Relaxed structures from a DFT study of an interstitial O2 molecule in amorphous InGaZnO4 of low density (4.75 g/cm³)

They can include metastable forms and reference structures, such as a clean host or a free molecule. Learned potentials proposed many of the starting structures, and made any amorphous part.

A periodic cell (24 Ga, 24 In, 96 O and 24 Zn atoms), relaxed in r2SCAN:
168
Lattice="13.9776 0 0 0 13.9776 0 0 0 13.9776" pbc="T T T"
O 9.938 2.654 0.006
In 5.865 4.061 0.028
O 1.958 1.531 0.134
O 13.331 10.333 0.134
O 10.513 12.607 0.188
O 13.136 0.34 0.306
O 12.852 3.035 0.333
In 0.648 4.373 0.295
Zn 3.602 0.363 0.395
O 2.41 5.732 0.603
O 10.751 5.248 0.697
Ga 10.673 7.804 0.844
O 10.232 9.632 0.772
Ga 8.946 5.579 0.908
O 8.827 7.399 0.946
In 11.654 11.058 1.126
O 7.575 11.511 1.17
In 5.265 7.439 1.423
O 6.303 9.192 1.515
In 8.358 9.456 1.543
In 0.861 12.124 1.514
Ga 12.829 1.669 1.63
O 3.382 8.34 1.604
Zn 10.611 3.53 1.657
Ga 2.051 7.038 1.828
O 0.317 7.737 1.796
O 4.703 0.672 1.924
O 5.875 3.477 2.035
Ga 6.017 10.983 2.045
O 4.247 11.405 1.964
O 2.242 13.559 2.022
Zn 1.836 1.492 2.186
O 12.925 12.437 2.24
O 0.442 4.787 2.319
O 1.409 10.311 2.303
O 2.911 3.088 2.481
O 11.369 7.298 2.477
Ga 3.175 9.975 2.505
O 8.832 4.705 2.592
Ga 4.627 2.318 2.757
O 11.524 2.329 2.8
O 0.113 1.661 2.904
O 5.747 6.253 3.006
Zn 3.878 13.216 2.999
In 13.132 6.293 3.056
O 12.056 10.055 3.056
Zn 6.968 4.589 3.179
Zn 0.03 9.303 3.337
Ga 2.029 4.419 3.446
O 8.956 9.632 3.546
O 2.296 6.423 3.564
O 6.188 10.891 3.918
Ga 12.645 11.653 3.88
In 10.89 8.625 4.078
O 12.117 4.879 4.329
In 10.023 5.122 4.306
O 3.507 9.584 4.276
In 13.108 2.77 4.441
O 4.751 1.916 4.529
Ga 4.898 5.84 4.57
O 13.205 7.83 4.556
Ga 7.733 10.324 4.715
O 0.08 10.917 4.715
O 11.258 12.487 4.675
O 0.948 3.796 4.825
O 3.597 4.545 4.894
O 9.713 7.05 4.857
Zn 2.769 7.854 4.91
O 3.932 12.939 4.867
O 6.397 4.764 5.093
In 4.531 11.061 5.334
Zn 11.768 0.031 5.526
O 9.053 3.737 5.486
O 8.351 11.819 5.601
Zn 5.067 3.324 5.686
O 4.411 7.115 5.741
Zn 4.744 0.434 5.782
O 13.223 1.115 5.787
Zn 10.209 11.452 5.877
O 7.278 9.031 6.018
O 10.494 9.514 6.037
Zn 2.058 4.662 6.122
O 6.673 0.545 6.19
Zn 5.55 8.428 6.326
Zn 12.449 4.969 6.381
O 1.61 8.422 6.362
O 11.795 3.226 6.501
In 8.993 8.006 6.548
Zn 0.478 10.574 6.456
Zn 9.951 2.472 6.578
In 13.633 7.556 6.626
Ga 7.277 12.86 6.644
In 7.618 4.449 6.844
O 5.799 11.778 6.915
O 10.592 0.673 7.04
O 0.351 5.54 6.971
O 4.276 9.592 7.206
O 11.783 6.521 7.28
O 5.846 3.45 7.522
O 8.613 6.127 7.506
O 13.24 9.393 7.548
O 4.421 1.239 7.675
O 1.858 11 7.707
O 10.702 11.836 7.729
In 12.538 1.673 7.764
Ga 2.54 9.226 7.765
O 2.63 4.413 7.952
In 6.748 1.44 8.097
O 8.522 2.832 8.155
In 11.233 9.811 8.158
O 8.043 13.523 8.214
Zn 3.954 3.123 8.307
Ga 9.864 13.396 8.283
Ga 10.289 6.385 8.387
Zn 4.932 11.135 8.401
Ga 0.916 4.608 8.53
O 9.918 8.219 8.504
O 0.103 2.91 8.816
O 13.38 0.095 8.905
O 1.698 8.679 9.306
O 2.55 13.634 9.26
Ga 4.065 0.669 9.422
O 11.312 2.474 9.366
Zn 0.069 9.824 9.415
Ga 2.286 11.817 9.379
Ga 9.645 3.25 9.593
O 10.437 4.992 9.551
In 1.068 1.13 9.651
O 12.251 10.5 9.838
O 0.037 5.421 9.926
O 3.885 11.114 9.856
O 5.831 0.792 9.978
O 3.095 2.206 9.982
In 12.406 4.1 10.045
In 12.369 12.586 9.993
O 10.443 13.505 10.001
O 0.744 11.515 10.317
Zn 2.092 8.169 11.076
O 8.947 2.562 11.158
Zn 9.562 0.582 11.366
Zn 0.978 5.593 11.611
O 1.031 1.117 11.664
O 2.73 6.52 11.683
O 11.766 4.161 11.982
O 12.701 12.523 12.047
In 6.24 0.722 12.061
In 2.824 2.38 12.196
O 0.834 9.074 12.184
O 11.285 1.037 12.25
In 0.273 11.109 12.342
O 1.404 3.9 12.427
O 8.073 13.753 12.446
O 4.239 0.693 12.579
O 4.16 3.918 12.817
Ga 8.51 3.083 12.918
Ga 11.543 2.679 13.015
O 6.819 2.409 13.078
Ga 3.521 5.646 13.092
Zn 11.902 5.709 13.132
O 13.858 6.096 13.202
Ga 11.771 13.557 13.226
Ga 0.773 0.354 13.271
O 11.694 7.636 13.346
O 1.298 12.558 13.48
O 7.905 4.72 13.653
In 13.682 8.215 13.731
O 5.187 6.147 13.832
Zn 8.558 12.66 13.947

A periodic cell (24 Ga, 24 In, 96 O and 24 Zn atoms), relaxed in r2SCAN:
168
Lattice="13.9776 0 0 0 13.9776 0 0 0 13.9776" pbc="T T T"
O 10.009 2.681 0.027
O 13.158 0.214 0.127
O 1.982 1.476 0.076
O 5.036 5.974 0.089
O 10.533 12.648 0.129
In 5.875 3.999 0.201
O 13.384 10.452 0.186
O 12.873 2.879 0.3
Zn 3.614 0.208 0.406
In 0.518 4.34 0.365
O 10.229 9.76 0.743
O 10.875 5.258 0.846
O 2.346 5.471 0.826
Ga 10.711 7.958 0.817
O 8.92 7.415 1.008
Ga 9.068 5.591 1.108
O 7.549 11.444 1.1
In 11.662 11.179 1.195
In 0.806 12.051 1.37
Ga 12.88 1.423 1.537
In 5.304 7.32 1.591
O 3.397 8.253 1.635
O 6.317 9.1 1.618
In 8.366 9.453 1.563
Zn 10.656 3.479 1.73
O 0.385 7.666 1.732
Ga 2.071 6.952 1.856
O 4.252 11.295 1.944
O 2.241 13.477 1.88
O 4.747 0.462 1.962
Zn 1.965 1.473 2.087
Ga 6.034 10.927 2.052
O 6.049 3.245 2.176
O 12.968 12.689 2.225
O 13.933 4.707 2.356
O 1.385 10.352 2.41
O 3.171 2.959 2.517
O 11.495 7.704 2.458
Ga 3.145 9.902 2.496
O 0.219 1.642 2.768
O 11.612 2.14 2.766
O 9.039 4.665 2.785
Ga 4.82 2.051 2.858
In 13.028 6.456 3.032
Zn 3.783 13.045 2.973
O 5.991 6.068 3.083
Zn 7.173 4.37 3.235
O 12.015 10.455 3.203
O 2.497 6.296 3.549
O 8.983 9.752 3.529
Ga 2.658 4.383 3.565
Zn 13.937 9.641 3.554
In 13.464 3.252 3.891
O 6.342 11.009 3.9
Ga 12.604 12.165 3.96
In 10.848 8.877 4.115
O 3.581 9.527 4.243
O 12.176 4.988 4.513
O 13.421 7.963 4.521
Zn 11.158 1.393 4.658
O 4.823 1.653 4.654
O 1.344 3.767 4.705
In 10.017 4.953 4.742
Ga 5.331 5.766 4.77
O 9.889 7.102 4.827
Ga 7.908 10.515 4.798
O 13.956 11.276 4.832
O 3.728 12.732 4.827
O 11.477 13.341 4.799
Zn 3.115 7.731 4.854
O 9.839 2.846 5.039
O 3.933 4.509 5.019
O 6.692 4.511 5.244
In 4.691 10.955 5.238
O 8.547 12.103 5.538
O 4.767 7.195 5.673
Zn 5.277 3.069 5.769
Zn 4.436 0.165 5.873
O 12.601 2.49 5.878
O 10.716 10.018 5.888
Zn 10.492 12.046 5.913
O 7.419 9.271 6.078
Zn 2.259 4.53 6.197
O 7.239 1.004 6.26
Zn 8.94 1.976 6.447
Zn 12.691 4.442 6.387
In 0.103 7.484 6.441
In 8.74 7.688 6.445
O 2.035 8.238 6.403
Zn 0.487 10.714 6.478
Ga 7.392 13.132 6.505
O 5.786 12.195 6.617
O 9.277 5.335 6.787
Zn 5.854 8.268 6.82
O 0.473 5.473 6.851
O 10.259 0.713 7.212
In 7.278 4.781 7.336
O 13.46 9.222 7.413
O 4.535 9.73 7.368
O 7.062 6.845 7.457
O 4.576 0.901 7.646
O 1.992 10.982 7.617
O 5.601 3.458 7.682
In 12.102 1.599 7.771
Ga 2.755 9.241 7.764
In 11.34 9.717 7.846
O 10.758 11.932 7.891
O 12.028 5.315 7.952
O 10.237 7.853 7.956
O 2.571 4.308 8.052
Ga 10.353 6.005 8.187
Zn 5.003 11.515 8.189
In 6.618 1.423 8.283
O 8.208 2.964 8.263
O 7.825 13.387 8.306
Ga 9.65 13.372 8.413
Ga 0.837 4.592 8.534
Zn 3.941 3.119 8.626
O 13.87 2.95 8.72
O 13.098 0.112 8.849
O 2.132 13.882 8.769
Ga 2.154 12.095 9.132
Ga 3.952 0.354 9.349
O 11.103 2.666 9.268
Zn 0.189 9.743 9.34
O 1.943 8.756 9.351
O 4.002 12.331 9.517
In 0.791 1.223 9.576
O 12.321 10.345 9.581
Ga 9.421 3.331 9.655
O 9.929 5.118 9.742
In 12.105 12.446 9.762
In 12.205 4.336 9.892
O 3.141 2.035 9.999
O 0.087 5.416 9.976
O 5.715 0.838 10.075
O 10.246 13.443 10.119
O 0.851 11.444 10.208
Zn 2.098 8.091 11.12
O 8.861 2.575 11.252
Zn 9.472 0.628 11.438
O 1.014 1.166 11.588
Zn 0.954 5.535 11.655
O 12.591 12.404 11.82
O 11.813 4.199 11.94
O 2.689 6.511 11.9
In 6.218 0.755 12.106
O 0.75 9.06 12.12
O 11.276 1.058 12.172
In 2.888 2.303 12.179
In 0.219 11.105 12.217
O 8.026 13.747 12.492
O 4.234 0.594 12.63
O 1.64 3.987 12.602
Ga 11.563 2.689 12.95
O 4.269 3.783 12.852
Ga 8.508 3.102 13.042
Ga 11.759 13.503 13.024
Ga 0.819 0.326 13.168
O 6.843 2.379 13.223
Ga 3.371 5.378 13.217
Zn 11.878 5.715 13.17
O 13.839 6.06 13.233
O 11.725 7.671 13.341
O 1.305 12.517 13.332
In 13.716 8.216 13.751
O 7.947 4.694 13.922
Zn 8.561 12.616 13.926

A periodic cell (24 Ga, 24 In, 96 O and 24 Zn atoms), relaxed in r2SCAN:
168
Lattice="13.9776 0 0 0 13.9776 0 0 0 13.9776" pbc="T T T"
O 8.018 4.67 0.006
O 13.152 0.242 0.139
O 2.003 1.517 0.077
O 5.041 5.977 0.091
In 5.923 4.018 0.195
O 13.389 10.548 0.232
O 10.544 12.695 0.16
O 12.865 2.963 0.269
Zn 3.621 0.219 0.392
In 0.531 4.304 0.353
O 10.185 9.744 0.669
O 2.342 5.469 0.841
Ga 10.701 7.949 0.792
O 10.961 5.252 0.951
O 8.947 7.364 1.02
In 11.594 11.159 1.146
O 7.561 11.426 1.087
Ga 9.135 5.521 1.222
In 0.808 12.033 1.326
Zn 11.237 3.378 1.475
In 5.267 7.324 1.593
O 3.366 8.264 1.61
O 6.304 9.095 1.612
In 8.354 9.401 1.556
O 0.368 7.681 1.746
O 2.226 13.469 1.837
Ga 12.911 0.801 1.928
Ga 2.053 6.954 1.859
O 4.255 11.307 1.922
O 4.709 0.497 1.973
Ga 6.038 10.93 2.032
Zn 1.984 1.497 2.074
O 6.021 3.288 2.185
O 13.908 4.689 2.349
O 13.009 12.888 2.326
O 11.525 7.785 2.428
O 1.388 10.367 2.4
O 3.153 2.996 2.526
Ga 3.152 9.912 2.474
O 11.688 1.963 2.788
O 0.292 1.555 2.875
Ga 4.802 2.09 2.866
O 8.889 4.861 2.935
In 12.976 6.434 3.012
Zn 3.758 13.056 2.958
O 12.022 10.547 3.129
O 5.865 6.13 3.153
Zn 7.068 4.458 3.271
Zn 13.941 9.608 3.508
O 8.999 9.767 3.508
Ga 2.625 4.409 3.576
O 2.459 6.325 3.566
In 13.467 3.21 3.869
O 6.344 11.025 3.877
Ga 12.6 12.161 4.016
In 10.876 8.908 4.11
O 3.609 9.529 4.212
O 12.162 4.963 4.487
O 13.369 7.968 4.503
Zn 11.134 1.418 4.705
O 4.803 1.677 4.66
O 1.309 3.786 4.71
In 10.003 4.969 4.732
Ga 5.245 5.806 4.844
Ga 7.909 10.528 4.771
O 13.953 11.226 4.81
O 3.713 12.739 4.811
O 11.484 13.355 4.827
O 9.963 7.145 4.862
Zn 3.067 7.77 4.864
O 3.879 4.517 5.046
O 9.844 2.863 5.072
In 4.694 10.969 5.217
O 6.614 4.552 5.29
O 8.535 12.115 5.528
Zn 5.242 3.087 5.79
O 4.655 7.2 5.788
Zn 4.417 0.176 5.86
O 12.602 2.491 5.894
O 10.774 10.078 5.852
Zn 10.472 12.078 5.926
O 7.4 9.275 6.037
Zn 2.227 4.528 6.21
O 7.228 1.021 6.257
Zn 12.683 4.443 6.367
In 0.057 7.487 6.428
In 8.72 7.693 6.416
O 1.946 8.376 6.355
Zn 0.508 10.64 6.449
Zn 8.925 2 6.464
Ga 7.376 13.149 6.49
O 5.775 12.204 6.596
O 9.243 5.367 6.768
Zn 5.835 8.295 6.829
O 0.466 5.492 6.851
O 10.24 0.714 7.217
In 7.253 4.805 7.348
O 13.424 9.212 7.419
O 4.518 9.757 7.366
O 7.045 6.874 7.452
O 4.57 0.887 7.641
O 1.972 11.006 7.622
O 5.579 3.468 7.708
In 12.082 1.607 7.778
Ga 2.741 9.27 7.765
In 11.32 9.736 7.837
O 12.014 5.361 7.913
O 10.204 7.889 7.944
O 10.718 11.932 7.899
O 2.56 4.335 8.068
Ga 10.333 6.039 8.159
Zn 4.986 11.549 8.175
In 6.599 1.436 8.278
O 8.191 2.985 8.262
O 7.793 13.391 8.297
Ga 9.615 13.376 8.415
Ga 0.828 4.62 8.544
O 13.858 2.982 8.734
Zn 3.932 3.164 8.661
O 2.11 13.912 8.797
O 13.075 0.129 8.871
Ga 2.139 12.121 9.13
O 11.09 2.703 9.248
Ga 3.943 0.373 9.35
O 1.928 8.761 9.346
Zn 0.174 9.761 9.32
O 3.989 12.353 9.509
In 0.762 1.249 9.597
O 12.31 10.366 9.571
Ga 9.408 3.356 9.652
O 9.911 5.148 9.713
In 12.072 12.458 9.767
In 12.187 4.388 9.855
O 3.142 2.055 10.008
O 0.079 5.462 9.973
O 5.711 0.861 10.079
O 10.212 13.44 10.119
O 0.852 11.444 10.211
Zn 2.091 8.115 11.123
O 8.866 2.588 11.248
Zn 9.489 0.659 11.431
O 0.988 1.231 11.611
Zn 0.96 5.555 11.648
O 12.55 12.371 11.828
O 11.811 4.228 11.891
O 2.687 6.545 11.921
In 6.244 0.79 12.102
O 11.35 1.039 12.08
In 2.919 2.322 12.175
O 0.753 9.088 12.159
In 0.217 11.132 12.207
O 8.049 13.766 12.497
O 4.255 0.61 12.627
O 1.706 4.03 12.594
O 4.311 3.792 12.847
Ga 11.664 2.664 12.855
Ga 11.772 13.521 13.019
Ga 8.573 3.1 13.071
Ga 0.812 0.384 13.192
O 6.893 2.388 13.238
Ga 3.366 5.367 13.219
Zn 11.9 5.684 13.188
O 13.858 6.054 13.238
O 11.742 7.653 13.338
O 1.296 12.563 13.301
In 13.731 8.183 13.751
O 10.117 2.672 13.932
Zn 8.545 12.625 13.929

A periodic cell (24 Ga, 24 In, 98 O and 24 Zn atoms, net moment 2 μB), relaxed in r2SCAN:
170
Lattice="13.9776 0 0 0 13.9776 0 0 0 13.9776" pbc="T T T"
O 8.024 4.651 0.019
O 2.011 1.497 0.092
O 5.048 5.957 0.107
O 13.156 0.228 0.15
In 5.929 3.998 0.211
O 13.398 10.528 0.246
O 10.55 12.677 0.172
O 12.87 2.948 0.28
Zn 3.629 0.199 0.41
In 0.536 4.288 0.365
O 10.19 9.728 0.685
Ga 10.706 7.933 0.805
O 2.348 5.451 0.853
O 10.966 5.235 0.961
O 8.952 7.348 1.032
O 7.566 11.41 1.109
Ga 9.141 5.505 1.233
In 11.603 11.141 1.157
In 0.819 12.012 1.344
Zn 11.243 3.362 1.488
In 5.274 7.306 1.609
O 3.374 8.247 1.628
O 6.31 9.078 1.636
In 8.36 9.384 1.575
O 0.375 7.662 1.757
Ga 12.917 0.785 1.94
Ga 2.06 6.936 1.873
O 4.261 11.289 1.941
O 2.235 13.451 1.857
O 4.72 0.474 1.99
Zn 1.991 1.477 2.089
Ga 6.044 10.913 2.059
O 6.031 3.266 2.201
O 13.016 12.871 2.337
O 13.909 4.672 2.359
O 11.529 7.768 2.442
O 1.396 10.346 2.42
O 3.164 2.974 2.537
Ga 3.161 9.894 2.498
O 11.693 1.948 2.802
O 0.298 1.538 2.888
Ga 4.812 2.067 2.882
O 8.899 4.845 2.947
In 12.983 6.418 3.024
Zn 3.767 13.037 2.979
O 12.025 10.532 3.143
O 5.876 6.108 3.164
Zn 7.079 4.437 3.284
Zn 13.947 9.593 3.527
O 9.001 9.75 3.528
Ga 2.637 4.388 3.586
O 2.469 6.303 3.578
In 13.473 3.194 3.88
O 6.343 11.011 3.905
Ga 12.603 12.148 4.026
In 10.882 8.893 4.123
O 3.619 9.511 4.235
O 12.168 4.949 4.5
O 13.374 7.952 4.517
Zn 11.14 1.404 4.72
O 4.811 1.655 4.677
O 1.318 3.768 4.717
In 10.01 4.955 4.746
Ga 7.911 10.513 4.791
O 13.954 11.213 4.823
O 3.719 12.723 4.834
O 11.486 13.341 4.838
Ga 5.255 5.782 4.855
O 9.969 7.131 4.878
Zn 3.079 7.748 4.876
O 9.85 2.85 5.087
O 3.89 4.493 5.055
O 6.627 4.534 5.304
In 4.694 10.954 5.256
O 8.539 12.099 5.548
Zn 5.258 3.064 5.803
O 4.665 7.173 5.801
Zn 4.419 0.159 5.886
O 12.611 2.476 5.905
O 10.78 10.062 5.867
Zn 10.477 12.062 5.938
O 7.406 9.262 6.063
Zn 2.236 4.504 6.218
O 7.236 1.01 6.275
Zn 12.689 4.428 6.379
In 0.064 7.464 6.44
In 8.727 7.678 6.433
O 1.955 8.34 6.37
Zn 8.933 1.989 6.482
Zn 0.5 10.629 6.464
Ga 7.38 13.138 6.506
O 5.78 12.195 6.631
O 9.25 5.354 6.784
Zn 5.838 8.271 6.842
O 0.474 5.469 6.863
O 10.254 0.705 7.23
In 7.26 4.791 7.365
O 13.431 9.19 7.431
O 4.518 9.735 7.367
O 7.053 6.861 7.476
O 1.967 10.98 7.633
O 4.569 0.893 7.66
O 5.592 3.452 7.722
In 12.1 1.595 7.792
Ga 2.742 9.248 7.772
In 11.33 9.718 7.848
O 12.021 5.347 7.927
O 10.731 11.919 7.91
O 10.208 7.875 7.964
O 2.568 4.301 8.074
Ga 10.339 6.023 8.175
Zn 5.057 11.49 8.234
In 6.608 1.425 8.296
O 8.201 2.971 8.279
O 7.809 13.383 8.313
Ga 9.632 13.368 8.425
Ga 0.839 4.594 8.553
O 13.867 2.957 8.746
Zn 3.936 3.118 8.659
O 2.119 13.887 8.801
O 13.086 0.112 8.884
Ga 2.152 12.096 9.135
O 11.101 2.688 9.262
Zn 0.184 9.745 9.334
O 7.99 10.467 9.267
Ga 3.952 0.343 9.362
O 1.937 8.743 9.36
O 6.807 10.389 9.486
O 3.999 12.33 9.515
In 0.778 1.226 9.61
O 12.318 10.347 9.583
Ga 9.419 3.339 9.669
O 9.919 5.132 9.729
In 12.085 12.44 9.779
In 12.197 4.372 9.868
O 3.148 2.025 10.024
O 0.092 5.439 9.982
O 5.721 0.832 10.092
O 10.219 13.415 10.134
O 0.861 11.429 10.221
Zn 2.1 8.096 11.136
O 8.873 2.567 11.261
Zn 9.495 0.637 11.445
O 0.993 1.21 11.625
Zn 0.971 5.536 11.659
O 12.559 12.353 11.842
O 11.815 4.21 11.903
O 2.695 6.527 11.936
In 6.249 0.77 12.118
O 11.354 1.021 12.092
In 2.926 2.301 12.19
O 0.762 9.072 12.171
In 0.229 11.116 12.22
O 8.053 13.74 12.508
O 4.263 0.589 12.644
O 1.713 4.011 12.607
Ga 11.669 2.646 12.867
O 4.318 3.77 12.863
Ga 11.779 13.503 13.032
Ga 8.58 3.081 13.084
Ga 0.818 0.366 13.207
Ga 3.374 5.347 13.232
Zn 11.907 5.667 13.2
O 13.864 6.037 13.246
O 6.901 2.368 13.252
O 1.304 12.545 13.319
O 11.749 7.637 13.352
In 13.739 8.167 13.762
O 10.123 2.651 13.945
Zn 8.55 12.607 13.947

A periodic cell (24 Ga, 24 In, 98 O and 24 Zn atoms, net moment 2 μB), relaxed in HSE06:
170
Lattice="13.9776 0 0 0 13.9776 0 0 0 13.9776" pbc="T T T"
O 13.166 0.248 0.149
O 2.038 1.481 0.071
O 5.045 5.962 0.09
O 12.864 2.988 0.236
In 5.932 4.006 0.173
O 13.399 10.57 0.249
O 10.568 12.664 0.168
In 0.519 4.327 0.349
Zn 3.644 0.194 0.386
O 10.202 9.71 0.702
O 2.335 5.475 0.829
Ga 10.719 7.914 0.824
O 10.944 5.251 0.922
O 8.96 7.35 1.028
In 11.604 11.127 1.148
O 7.564 11.393 1.084
Ga 9.13 5.505 1.21
In 0.818 12.02 1.342
Zn 11.253 3.374 1.451
In 8.362 9.378 1.548
In 5.277 7.307 1.579
O 6.319 9.067 1.596
O 0.381 7.648 1.722
O 3.388 8.255 1.651
O 2.231 13.451 1.847
Ga 12.935 0.787 1.945
Ga 2.069 6.945 1.869
O 4.271 11.282 1.937
O 4.713 0.498 1.976
Ga 6.049 10.894 2.033
Zn 2.004 1.487 2.069
O 6.034 3.278 2.157
O 13.877 4.69 2.341
O 13.043 12.889 2.347
O 1.394 10.358 2.414
O 3.168 2.994 2.544
O 11.538 7.763 2.466
Ga 3.155 9.906 2.501
O 11.713 1.96 2.782
O 0.309 1.577 2.865
Ga 4.819 2.091 2.857
O 8.897 4.854 2.93
In 13.008 6.437 3.043
Zn 3.771 13.048 2.952
O 5.863 6.108 3.13
O 12.019 10.545 3.135
Zn 7.074 4.444 3.26
Zn 13.942 9.621 3.546
O 8.98 9.739 3.504
Ga 2.646 4.404 3.593
O 2.483 6.314 3.567
In 13.48 3.214 3.864
O 6.343 10.983 3.879
Ga 12.6 12.158 4.018
In 10.84 8.9 4.106
O 3.585 9.566 4.255
O 12.157 4.947 4.492
O 13.461 7.934 4.513
Zn 11.14 1.423 4.689
O 4.827 1.706 4.654
O 1.309 3.801 4.706
In 10.002 4.956 4.728
Ga 5.267 5.806 4.829
Ga 7.898 10.488 4.782
O 13.942 11.229 4.837
O 3.755 12.762 4.815
O 11.473 13.335 4.824
O 9.955 7.133 4.874
Zn 3.102 7.776 4.886
O 9.832 2.852 5.074
O 3.886 4.535 5.064
In 4.705 10.992 5.218
O 6.624 4.558 5.292
O 8.521 12.074 5.533
Zn 5.239 3.114 5.796
O 4.718 7.217 5.753
O 10.807 10.054 5.846
Zn 4.408 0.222 5.855
O 12.599 2.468 5.899
Zn 10.46 12.055 5.924
O 7.42 9.233 6.051
Zn 2.222 4.534 6.218
O 7.227 0.96 6.276
Zn 12.675 4.427 6.37
In 0.099 7.473 6.444
In 8.722 7.659 6.434
O 1.997 8.291 6.417
Zn 8.925 1.953 6.459
Zn 0.499 10.66 6.482
Ga 7.366 13.091 6.517
O 5.791 12.111 6.641
O 9.247 5.352 6.765
O 0.454 5.474 6.873
Zn 5.848 8.267 6.892
O 10.243 0.689 7.242
In 7.263 4.784 7.354
O 13.437 9.187 7.416
O 7.067 6.841 7.495
O 4.525 9.685 7.467
O 4.572 0.879 7.652
O 5.592 3.46 7.718
O 1.968 10.965 7.662
In 12.083 1.58 7.778
Ga 2.747 9.229 7.813
In 11.33 9.711 7.828
O 12.001 5.331 7.927
O 10.207 7.873 7.95
O 10.706 11.896 7.899
O 2.552 4.3 8.072
Ga 10.328 6.02 8.164
In 6.599 1.416 8.272
O 8.187 2.963 8.258
Zn 5.04 11.449 8.251
O 7.801 13.348 8.309
Ga 9.618 13.342 8.422
Ga 0.821 4.562 8.543
O 13.87 2.918 8.728
Zn 3.943 3.164 8.69
O 2.111 13.89 8.833
O 13.053 0.093 8.877
O 11.093 2.696 9.228
Ga 2.161 12.097 9.157
Zn 0.185 9.749 9.332
Ga 3.959 0.355 9.359
O 1.921 8.728 9.383
O 4.002 12.344 9.514
In 0.733 1.191 9.612
Ga 9.408 3.333 9.642
O 12.315 10.355 9.55
O 9.889 5.127 9.705
O 6.866 10.195 9.846
In 12.055 12.427 9.783
In 12.176 4.367 9.85
O 3.196 2.031 10.038
O 0.076 5.39 9.975
O 5.745 0.828 10.071
O 10.21 13.398 10.127
O 7.956 10.496 10.219
O 0.886 11.41 10.245
O 8.883 2.565 11.239
Zn 2.117 8.118 11.169
Zn 9.494 0.628 11.441
O 0.998 1.209 11.612
Zn 0.982 5.507 11.637
O 12.567 12.355 11.834
O 11.781 4.21 11.869
O 2.697 6.513 11.914
In 6.256 0.776 12.092
O 11.347 1.013 12.106
In 2.936 2.303 12.181
O 0.779 9.089 12.213
In 0.236 11.126 12.232
O 8.041 13.742 12.503
O 4.285 0.595 12.626
O 1.716 4 12.62
Ga 11.655 2.654 12.844
O 4.315 3.778 12.85
Ga 11.797 13.5 13.036
Ga 8.577 3.096 13.051
Ga 0.827 0.372 13.198
O 6.898 2.388 13.201
Ga 3.369 5.348 13.22
Zn 11.886 5.674 13.164
O 13.849 6.035 13.203
O 1.301 12.553 13.321
O 11.758 7.65 13.365
In 13.746 8.141 13.746
O 10.112 2.667 13.921
Zn 8.558 12.607 13.936
O 8.016 4.661 13.967
